- Hf$_2$MoRe$_3$ (Amm2, no. 38): PET-MAD, harmonic (on a structure that the potential relaxed and DFT didn't) lowest optical phonon at Γ (negative if imaginary) by a learned potential 71 cm⁻¹, highest phonon at Γ without the LO shift by a learned potential 323 cm⁻¹, lowest phonon among the waves that double the cell (negative if imaginary) by a learned potential 36 cm⁻¹, most imaginary phonon (negative, or 0 if there is none) by a learned potential 0 cm⁻¹, top of the phonon spectrum by a learned potential 323 cm⁻¹, mean phonon frequency by a learned potential 129 cm⁻¹